{"compound": "TiTaMn2 intermetallic", "space_group": "P4/mmm, No. 123", "method": "r²SCAN", "magnetic moment [μ_B/atom]": 0.2}
{"compound": "gallium chromium fluoride (GaCrF5)", "space_group": "C2/c, No. 15", "method": "r²SCAN+U", "magnetic moment [μ_B/atom]": 0.0}
{"compound": "K6CuSi2O8", "space_group": "P-1, No. 2", "method": "r²SCAN", "magnetic moment [μ_B/atom]": 0.0}
{"compound": "sodium protactinium plutonium selenide (Na3PaPu2Se6)", "space_group": "C2/m, No. 12", "method": "r²SCAN+rVV10", "magnetic moment [μ_B/atom]": 1.0}
{"compound": "barium plutonium titanium oxide (Ba3PuTi2O9)", "space_group": "P-3m1, No. 164", "method": "r²SCAN+U", "magnetic moment [μ_B/atom]": 0.0}
{"compound": "copper nickel palladium oxide (CuNiPdO4)", "space_group": "Imma, No. 74", "method": "r²SCAN+U", "magnetic moment [μ_B/atom]": 0.1}
{"compound": "potassium lead iron bromide (KPbFe2Br8)", "space_group": "C2/m, No. 12", "method": "r²SCAN+U+rVV10", "magnetic moment [μ_B/atom]": 0.0}
{"compound": "Ti2ZnIn intermetallic", "space_group": "P4/mmm, No. 123", "method": "r²SCAN", "magnetic moment [μ_B/atom]": 0.0}
{"compound": "Mn2Co5SiB2", "space_group": "P4/mbm, No. 127", "method": "r²SCAN", "magnetic moment [μ_B/atom]": 1.0}
{"compound": "Sc2MnAg intermetallic", "space_group": "P4/mmm, No. 123", "method": "r²SCAN", "magnetic moment [μ_B/atom]": 0.8}
{"compound": "ytterbium tin tantalum oxide (Yb2SnTaO6)", "space_group": "C2/m, No. 12", "method": "r²SCAN", "magnetic moment [μ_B/atom]": 0.1}
{"compound": "Ba7Se5S", "space_group": "Cmcm, No. 63", "method": "r²SCAN+rVV10", "magnetic moment [μ_B/atom]": 0.1}
{"compound": "chromium vanadium fluoride (CrVF6)", "space_group": "R-3, No. 148", "method": "r²SCAN+U", "magnetic moment [μ_B/atom]": 0.6}
{"compound": "ScZrCoZn intermetallic", "space_group": "F-43m, No. 216", "method": "r²SCAN", "magnetic moment [μ_B/atom]": 0.1}
{"compound": "nickel gallium chloride (NiGa2Cl8)", "space_group": "C2/c, No. 15", "method": "r²SCAN+U+rVV10", "magnetic moment [μ_B/atom]": 0.0}
{"compound": "rubidium cobalt plutonium sulfide (RbCoPuS3)", "space_group": "Cmcm, No. 63", "method": "r²SCAN", "magnetic moment [μ_B/atom]": 0.0}